Relaxed structures from a DFT study of the etch step (*O)SiF3 + Cl2(g) → *OCl + SiClF3(g) (Cl2 breaking the last Si-O back bond; once the site has reacted with 3 HF) on bare α-quartz SiO2(0001), closed by siloxane bridges

They can include metastable forms, forms that only their symmetry keeps from distorting, and reference structures, such as a clean host or a free molecule. Many lattices were held, and may come from another functional. Learned potentials proposed many of the starting structures, and made any amorphous part.

A slab (2 Cl, 3 F, 17 H, 77 O and 35 Si atoms), relaxed in r2SCAN+rVV10 with the first 56 atoms held:
134
Lattice="12.8783 0 0 -6.4392 11.153 0 0 0 25" pbc="T T F"
O 4.898 0.035 6
H 0.004 0.703 6.009
O 0.299 1.628 6
H 8.283 2.296 6.009
O 8.578 3.221 6
H 3.683 3.89 6.009
O 3.978 4.815 6
H -0.916 5.483 6.009
O -0.621 6.408 6
H 7.363 7.076 6.009
O 7.658 8.001 6
H 2.764 8.669 6.009
O 3.058 9.595 6
H -1.836 10.263 6.009
H 6.634 0.006 6.192
H 2.035 1.599 6.192
H 10.314 3.192 6.192
H 5.714 4.786 6.192
H 1.115 6.379 6.192
H -3.484 7.972 6.192
H 4.794 9.565 6.192
O 7.541 0.274 6.441
O 2.942 1.867 6.441
O -1.658 3.46 6.441
O 6.621 5.053 6.441
O 2.022 6.647 6.441
O -2.578 8.24 6.441
O 5.701 9.833 6.441
Si 4.106 0.968 7.098
Si -0.493 2.562 7.098
Si 7.786 4.155 7.098
Si 3.187 5.748 7.098
Si -1.413 7.341 7.098
Si 6.866 8.935 7.098
Si 2.267 10.528 7.098
O 9.677 0.513 7.697
O 5.077 2.107 7.697
O 0.478 3.7 7.697
O 8.757 5.293 7.697
O 4.157 6.887 7.697
O -0.442 8.48 7.697
O -5.042 10.073 7.697
O -0.869 1.538 8.291
O 7.41 3.131 8.291
O 2.81 4.724 8.291
O -1.789 6.317 8.291
O 6.49 7.911 8.291
O 1.891 9.504 8.291
O -2.709 11.097 8.291
Si 10.744 0.739 8.89
Si 6.144 2.333 8.89
Si 1.545 3.926 8.89
Si -3.054 5.519 8.89
Si 5.225 7.113 8.89
Si 0.625 8.706 8.89
Si -3.974 10.299 8.89
O 10.185 4.057 9.443
O 1.047 7.255 9.45
O -3.57 8.844 9.448
O 6.548 0.881 9.458
O 1.911 2.482 9.489
O 5.633 5.671 9.482
O 4.705 10.442 9.458
O 10.174 1.596 10.148
O 5.513 3.16 10.112
O 0.922 4.775 10.12
O -3.628 6.357 10.134
O 4.59 7.945 10.111
O 0.068 9.549 10.149
O -4.557 11.126 10.133
Si 1.846 1.461 10.737
Si 10.37 3.098 10.727
Si 5.556 4.648 10.723
Si 0.947 6.291 10.727
Si -3.642 7.858 10.717
Si 4.604 9.437 10.71
Si 0.038 11.056 10.734
H -0.384 3.884 10.822
O -1.078 3.47 11.363
O -0.38 6.381 11.642
O 7.716 0.316 11.698
O 0.517 1.5 11.652
O 3.069 1.842 11.716
O 4.267 4.762 11.7
O 6.854 4.896 11.654
O 2.197 6.576 11.699
O 7.921 7.941 11.662
O -2.398 8.226 11.681
O 3.294 9.566 11.659
O 5.86 9.732 11.677
O -1.278 11.152 11.68
O 9.374 3.327 11.978
H -0.733 3.98 12.985
Si 7.843 0.352 13.319
Si 0.409 1.355 13.269
Si 3.145 1.893 13.34
Si 4.223 4.589 13.326
Si 7.001 4.988 13.269
Si -0.417 6.12 13.272
Si 2.307 6.667 13.324
Si 7.89 7.742 13.284
Si -2.267 8.272 13.3
Si 3.252 9.4 13.283
Si 6.011 9.792 13.29
Si -1.338 11.006 13.31
Si 9.043 3.014 13.526
O -0.272 4.57 13.612
O -1.054 1.826 13.748
O 8.004 6.181 13.653
O 3.317 7.854 13.7
O -1.26 9.447 13.718
O -5.829 10.947 13.678
O 8.956 1.42 13.77
O 4.182 3.042 13.757
O 7.569 3.596 13.82
O -1.751 6.835 13.826
O 6.521 8.369 13.84
O 1.908 10.064 13.838
O 3.734 0.485 13.861
O 6.38 0.619 13.943
O 1.661 2.145 13.927
O 2.911 5.297 13.899
O 5.556 5.257 13.932
O 0.841 6.908 13.931
O -3.731 8.515 13.932
O 4.555 10.124 13.924
H 11.316 1.174 14.251
O 10.038 3.689 14.6
Si 10.562 3.363 16.081
F 10.611 1.8 16.295
F -0.891 3.929 16.358
Cl -2.115 6.924 16.589
F 9.566 3.936 17.144
Cl -2.34 6.898 18.568

A slab (3 F, 17 H, 77 O and 35 Si atoms), relaxed in r2SCAN+rVV10 with the first 56 atoms held:
132
Lattice="12.8783 0 0 -6.4392 11.153 0 0 0 25" pbc="T T F"
O 4.898 0.035 6
H 0.004 0.703 6.009
O 0.299 1.628 6
H 8.283 2.296 6.009
O 8.578 3.221 6
H 3.683 3.89 6.009
O 3.978 4.815 6
H -0.916 5.483 6.009
O -0.621 6.408 6
H 7.363 7.076 6.009
O 7.658 8.001 6
H 2.764 8.669 6.009
O 3.058 9.595 6
H -1.836 10.263 6.009
H 6.634 0.006 6.192
H 2.035 1.599 6.192
H 10.314 3.192 6.192
H 5.714 4.786 6.192
H 1.115 6.379 6.192
H -3.484 7.972 6.192
H 4.794 9.565 6.192
O 7.541 0.274 6.441
O 2.942 1.867 6.441
O -1.658 3.46 6.441
O 6.621 5.053 6.441
O 2.022 6.647 6.441
O -2.578 8.24 6.441
O 5.701 9.833 6.441
Si 4.106 0.968 7.098
Si -0.493 2.562 7.098
Si 7.786 4.155 7.098
Si 3.187 5.748 7.098
Si -1.413 7.341 7.098
Si 6.866 8.935 7.098
Si 2.267 10.528 7.098
O 9.677 0.513 7.697
O 5.077 2.107 7.697
O 0.478 3.7 7.697
O 8.757 5.293 7.697
O 4.157 6.887 7.697
O -0.442 8.48 7.697
O -5.042 10.073 7.697
O -0.869 1.538 8.291
O 7.41 3.131 8.291
O 2.81 4.724 8.291
O -1.789 6.317 8.291
O 6.49 7.911 8.291
O 1.891 9.504 8.291
O -2.709 11.097 8.291
Si 10.744 0.739 8.89
Si 6.144 2.333 8.89
Si 1.545 3.926 8.89
Si -3.054 5.519 8.89
Si 5.225 7.113 8.89
Si 0.625 8.706 8.89
Si -3.974 10.299 8.89
O 10.192 4.053 9.429
O -3.567 8.845 9.449
O 6.553 0.884 9.462
O 1.926 2.479 9.473
O 5.625 5.663 9.466
O 1.018 7.248 9.458
O 4.698 10.438 9.456
O 10.181 1.594 10.148
O 5.518 3.159 10.116
O 0.926 4.763 10.13
O -3.625 6.356 10.138
O 4.603 7.943 10.119
O -4.564 11.125 10.131
O 0.08 9.554 10.152
Si 1.848 1.464 10.723
Si 10.349 3.101 10.722
Si 5.543 4.652 10.715
Si 0.934 6.28 10.736
Si -3.637 7.858 10.718
Si 4.605 9.439 10.714
Si 0.049 11.06 10.74
H -0.42 3.885 10.88
O -1.134 3.502 11.415
O 0.511 1.53 11.627
O 6.831 4.935 11.65
O 7.722 0.327 11.71
O 3.073 1.831 11.705
O 4.247 4.764 11.683
O -0.384 6.329 11.668
O 2.185 6.595 11.698
O 7.924 7.948 11.661
O -2.394 8.226 11.684
O 3.295 9.56 11.665
O 5.859 9.753 11.679
O -1.269 11.15 11.684
O 9.284 3.304 11.919
Si 0.418 1.383 13.242
H -0.749 3.942 13.178
Si 7.846 0.362 13.332
Si 3.159 1.893 13.328
Si 4.201 4.598 13.31
Si 6.966 5.02 13.265
Si -0.43 6.117 13.304
Si 2.292 6.677 13.324
Si 7.886 7.763 13.284
Si -2.267 8.267 13.305
Si 3.255 9.402 13.291
Si 6.003 9.822 13.294
Si -1.333 11.001 13.313
Si 8.984 3.034 13.477
O -1.041 1.89 13.687
O 4.191 3.049 13.738
O -0.274 4.585 13.735
O 7.979 6.2 13.664
O 3.307 7.854 13.711
O -1.259 9.443 13.723
O -5.835 10.981 13.67
O 8.929 1.456 13.798
O 7.519 3.616 13.806
O -1.767 6.832 13.83
O 6.527 8.402 13.843
O 1.916 10.075 13.848
O 3.74 0.487 13.859
O 1.677 2.155 13.912
O 2.88 5.291 13.882
O 5.52 5.293 13.921
O 0.83 6.924 13.936
O -3.73 8.524 13.935
O 4.552 10.117 13.937
O 6.379 0.616 13.953
O 10.012 3.795 14.463
H 11.599 1.738 14.61
Si 10.434 3.945 15.994
F -1.699 5.28 16.295
F -1.499 2.736 16.37
F 9.178 3.864 16.927

A slab (1 Cl, 17 H, 77 O and 34 Si atoms), relaxed in r2SCAN+rVV10 with the first 56 atoms held:
129
Lattice="12.8783 0 0 -6.4392 11.153 0 0 0 25" pbc="T T F"
O 4.898 0.035 6
H 0.004 0.703 6.009
O 0.299 1.628 6
H 8.283 2.296 6.009
O 8.578 3.221 6
H 3.683 3.89 6.009
O 3.978 4.815 6
H -0.916 5.483 6.009
O -0.621 6.408 6
H 7.363 7.076 6.009
O 7.658 8.001 6
H 2.764 8.669 6.009
O 3.058 9.595 6
H -1.836 10.263 6.009
H 6.634 0.006 6.192
H 2.035 1.599 6.192
H 10.314 3.192 6.192
H 5.714 4.786 6.192
H 1.115 6.379 6.192
H -3.484 7.972 6.192
H 4.794 9.565 6.192
O 7.541 0.274 6.441
O 2.942 1.867 6.441
O -1.658 3.46 6.441
O 6.621 5.053 6.441
O 2.022 6.647 6.441
O -2.578 8.24 6.441
O 5.701 9.833 6.441
Si 4.106 0.968 7.098
Si -0.493 2.562 7.098
Si 7.786 4.155 7.098
Si 3.187 5.748 7.098
Si -1.413 7.341 7.098
Si 6.866 8.935 7.098
Si 2.267 10.528 7.098
O 9.677 0.513 7.697
O 5.077 2.107 7.697
O 0.478 3.7 7.697
O 8.757 5.293 7.697
O 4.157 6.887 7.697
O -0.442 8.48 7.697
O -5.042 10.073 7.697
O -0.869 1.538 8.291
O 7.41 3.131 8.291
O 2.81 4.724 8.291
O -1.789 6.317 8.291
O 6.49 7.911 8.291
O 1.891 9.504 8.291
O -2.709 11.097 8.291
Si 10.744 0.739 8.89
Si 6.144 2.333 8.89
Si 1.545 3.926 8.89
Si -3.054 5.519 8.89
Si 5.225 7.113 8.89
Si 0.625 8.706 8.89
Si -3.974 10.299 8.89
O 10.157 4.055 9.437
O 1.079 7.266 9.437
O 6.547 0.884 9.467
O 1.914 2.475 9.502
O 5.64 5.667 9.467
O -3.565 8.849 9.451
O 4.716 10.452 9.479
O 10.108 1.57 10.128
O 5.52 3.161 10.116
O 0.998 4.788 10.125
O -3.62 6.362 10.139
O 4.628 7.949 10.127
O 0.066 9.548 10.147
O -4.559 11.128 10.143
Si 1.9 1.46 10.75
Si 10.339 3.069 10.684
Si 5.565 4.654 10.712
Si 0.973 6.286 10.705
Si -3.631 7.863 10.72
Si 4.628 9.441 10.731
Si 0.055 11.049 10.737
O -1.04 3.32 11.2
H -0.431 2.548 11.294
O 6.86 4.913 11.646
O -0.37 6.44 11.595
O 7.741 0.302 11.694
O 0.587 1.535 11.737
O 3.127 1.811 11.726
O 4.275 4.776 11.686
O 2.2 6.593 11.711
O 7.932 7.959 11.666
O -2.393 8.24 11.687
O 3.318 9.532 11.684
O 5.877 9.78 11.7
O -1.249 11.131 11.701
O 9.363 3.374 11.934
H -0.632 4.074 12.53
Si -0.427 6.108 13.203
Si 7.88 0.345 13.315
Si 3.254 1.88 13.347
Si 4.249 4.595 13.308
Si 7.005 5.016 13.261
Si 2.301 6.635 13.332
Si 7.908 7.765 13.288
Si -2.246 8.245 13.306
Si 3.268 9.369 13.311
Si 6.014 9.827 13.319
Si -1.285 10.966 13.326
Si 0.497 1.405 13.4
O -0.309 4.515 13.364
Si 9.015 3.025 13.469
O 8.969 1.446 13.739
O 4.291 3.04 13.722
O 8.012 6.2 13.651
O 3.29 7.826 13.75
O -1.221 9.407 13.733
O -5.829 10.983 13.723
O 7.558 3.612 13.812
O -1.75 6.794 13.801
O 1.932 10.061 13.849
O 3.801 0.467 13.888
O -0.895 1.944 13.947
O 2.915 5.255 13.887
O 5.562 5.302 13.919
O 0.827 6.82 13.947
O 6.553 8.405 13.852
O -3.702 8.514 13.947
O 6.422 0.597 13.953
O 1.799 2.154 13.987
O 4.56 10.088 13.956
H -0.974 2.894 14.143
O 10.122 3.815 14.403
Cl 9.777 3.749 16.058

A slab (1 Cl, 17 H, 77 O and 34 Si atoms), relaxed in r2SCAN+rVV10 with the first 56 atoms held:
129
Lattice="12.8783 0 0 -6.4392 11.153 0 0 0 25" pbc="T T F"
O 4.898 0.035 6
H 0.004 0.703 6.009
O 0.299 1.628 6
H 8.283 2.296 6.009
O 8.578 3.221 6
H 3.683 3.89 6.009
O 3.978 4.815 6
H -0.916 5.483 6.009
O -0.621 6.408 6
H 7.363 7.076 6.009
O 7.658 8.001 6
H 2.764 8.669 6.009
O 3.058 9.595 6
H -1.836 10.263 6.009
H 6.634 0.006 6.192
H 2.035 1.599 6.192
H 10.314 3.192 6.192
H 5.714 4.786 6.192
H 1.115 6.379 6.192
H -3.484 7.972 6.192
H 4.794 9.565 6.192
O 7.541 0.274 6.441
O 2.942 1.867 6.441
O -1.658 3.46 6.441
O 6.621 5.053 6.441
O 2.022 6.647 6.441
O -2.578 8.24 6.441
O 5.701 9.833 6.441
Si 4.106 0.968 7.098
Si -0.493 2.562 7.098
Si 7.786 4.155 7.098
Si 3.187 5.748 7.098
Si -1.413 7.341 7.098
Si 6.866 8.935 7.098
Si 2.267 10.528 7.098
O 9.677 0.513 7.697
O 5.077 2.107 7.697
O 0.478 3.7 7.697
O 8.757 5.293 7.697
O 4.157 6.887 7.697
O -0.442 8.48 7.697
O -5.042 10.073 7.697
O -0.869 1.538 8.291
O 7.41 3.131 8.291
O 2.81 4.724 8.291
O -1.789 6.317 8.291
O 6.49 7.911 8.291
O 1.891 9.504 8.291
O -2.709 11.097 8.291
Si 10.744 0.739 8.89
Si 6.144 2.333 8.89
Si 1.545 3.926 8.89
Si -3.054 5.519 8.89
Si 5.225 7.113 8.89
Si 0.625 8.706 8.89
Si -3.974 10.299 8.89
O 10.178 4.049 9.423
O 1.057 7.257 9.444
O 6.547 0.882 9.465
O 1.903 2.491 9.513
O 5.637 5.667 9.471
O -3.564 8.849 9.458
O 4.702 10.443 9.463
O 10.164 1.588 10.144
O 5.52 3.161 10.114
O 0.906 4.782 10.109
O -3.622 6.356 10.139
O 4.611 7.945 10.12
O -4.576 11.133 10.124
O 0.074 9.547 10.151
Si 10.356 3.092 10.704
Si 5.561 4.652 10.716
Si 0.947 6.295 10.72
Si -3.638 7.858 10.725
Si 4.614 9.44 10.72
Si 0.048 11.053 10.74
Si 1.841 1.459 10.757
H -0.401 3.884 10.75
O -1.08 3.472 11.316
O -0.38 6.4 11.632
O 7.726 0.316 11.704
O 0.536 1.528 11.706
O 3.093 1.813 11.712
O 4.269 4.771 11.687
O 6.856 4.909 11.652
O 2.196 6.562 11.698
O 7.924 7.951 11.666
O -2.397 8.217 11.695
O 3.296 9.544 11.662
O 5.862 9.762 11.689
O -1.263 11.131 11.693
O 9.355 3.314 11.946
H -0.643 4.038 12.751
Si 7.854 0.337 13.328
Si 0.444 1.419 13.338
Si 3.2 1.879 13.333
Si 4.232 4.582 13.311
Si 6.994 5.01 13.268
Si -0.418 6.122 13.259
Si 2.309 6.643 13.323
Si 7.888 7.766 13.29
Si -2.261 8.247 13.315
Si 3.257 9.379 13.289
Si 6 9.836 13.308
Si -1.318 10.975 13.321
Si 9.002 3.003 13.487
O -0.261 4.546 13.511
O 4.249 3.029 13.721
O 7.991 6.202 13.66
O 3.313 7.829 13.705
O -1.245 9.418 13.732
O -5.854 10.997 13.7
O 8.939 1.43 13.784
O 7.551 3.608 13.817
O -1.748 6.81 13.834
O 6.535 8.413 13.849
O 1.909 10.044 13.836
O 3.762 0.468 13.872
O -0.949 1.926 13.929
O 2.906 5.263 13.887
O 5.548 5.282 13.925
O 0.844 6.88 13.94
O -3.72 8.512 13.948
O 4.541 10.103 13.937
O 6.392 0.594 13.956
O 1.744 2.164 13.959
H -1.018 2.832 14.263
O 10.11 3.812 14.404
Cl 9.765 3.811 16.059

A slab (1 Cl, 17 H, 77 O and 34 Si atoms), relaxed in r2SCAN+rVV10 with the first 56 atoms held:
129
Lattice="12.8783 0 0 -6.4392 11.153 0 0 0 25" pbc="T T F"
O 4.898 0.035 6
H 0.004 0.703 6.009
O 0.299 1.628 6
H 8.283 2.296 6.009
O 8.578 3.221 6
H 3.683 3.89 6.009
O 3.978 4.815 6
H -0.916 5.483 6.009
O -0.621 6.408 6
H 7.363 7.076 6.009
O 7.658 8.001 6
H 2.764 8.669 6.009
O 3.058 9.595 6
H -1.836 10.263 6.009
H 6.634 0.006 6.192
H 2.035 1.599 6.192
H 10.314 3.192 6.192
H 5.714 4.786 6.192
H 1.115 6.379 6.192
H -3.484 7.972 6.192
H 4.794 9.565 6.192
O 7.541 0.274 6.441
O 2.942 1.867 6.441
O -1.658 3.46 6.441
O 6.621 5.053 6.441
O 2.022 6.647 6.441
O -2.578 8.24 6.441
O 5.701 9.833 6.441
Si 4.106 0.968 7.098
Si -0.493 2.562 7.098
Si 7.786 4.155 7.098
Si 3.187 5.748 7.098
Si -1.413 7.341 7.098
Si 6.866 8.935 7.098
Si 2.267 10.528 7.098
O 9.677 0.513 7.697
O 5.077 2.107 7.697
O 0.478 3.7 7.697
O 8.757 5.293 7.697
O 4.157 6.887 7.697
O -0.442 8.48 7.697
O -5.042 10.073 7.697
O -0.869 1.538 8.291
O 7.41 3.131 8.291
O 2.81 4.724 8.291
O -1.789 6.317 8.291
O 6.49 7.911 8.291
O 1.891 9.504 8.291
O -2.709 11.097 8.291
Si 10.744 0.739 8.89
Si 6.144 2.333 8.89
Si 1.545 3.926 8.89
Si -3.054 5.519 8.89
Si 5.225 7.113 8.89
Si 0.625 8.706 8.89
Si -3.974 10.299 8.89
O 10.208 4.047 9.398
O 4.71 10.436 9.441
O 6.552 0.885 9.464
O 1.935 2.479 9.47
O 5.63 5.665 9.467
O 0.996 7.246 9.467
O -3.559 8.852 9.467
O 10.181 1.585 10.146
O 5.53 3.163 10.122
O 0.931 4.755 10.138
O -3.622 6.352 10.141
O 4.598 7.941 10.118
O -4.579 11.131 10.125
O 0.079 9.556 10.151
Si 1.842 1.471 10.725
Si 10.325 3.103 10.699
Si 5.547 4.657 10.718
Si 0.936 6.27 10.744
Si -3.621 7.853 10.728
Si 4.616 9.441 10.699
Si 0.049 11.059 10.74
H -0.455 3.854 11.005
O -1.221 3.513 11.487
O 0.51 1.581 11.64
O 5.176 -0.001 11.692
O 7.726 0.32 11.709
O 3.076 1.817 11.706
O 4.247 4.768 11.681
O 6.822 4.957 11.665
O -0.361 6.295 11.707
O 2.205 6.614 11.679
O 7.943 7.947 11.677
O -2.372 8.198 11.696
O 3.311 9.59 11.653
O 5.878 9.741 11.657
O 9.163 3.284 11.811
Si 7.857 0.369 13.328
Si 0.419 1.424 13.262
Si 3.166 1.898 13.326
Si 4.197 4.607 13.307
Si 6.955 5.035 13.28
Si -0.39 6.111 13.349
Si 2.321 6.709 13.301
Si 7.904 7.766 13.298
Si -2.241 8.251 13.318
Si 3.284 9.427 13.276
Si 6.038 9.836 13.265
Si -1.325 11.002 13.319
Si 8.942 3.047 13.383
O -5.814 11.005 13.632
O 4.194 3.059 13.734
O 7.97 6.207 13.688
O 3.354 7.877 13.684
O -1.247 9.445 13.728
O 8.948 1.48 13.766
O -1 1.913 13.837
O 7.505 3.621 13.814
H -0.881 3.974 13.764
O 6.549 8.427 13.849
O 3.756 0.499 13.872
O 1.691 2.179 13.917
O -0.159 4.616 13.852
O 2.885 5.318 13.873
O 5.509 5.304 13.934
O -1.731 6.829 13.868
O 0.866 6.98 13.916
O -3.705 8.514 13.948
O 1.956 10.099 13.859
O 4.584 10.167 13.907
O 6.395 0.615 13.957
O 10.101 3.923 14.159
H 11.328 1.254 14.279
Cl 9.982 3.895 15.843
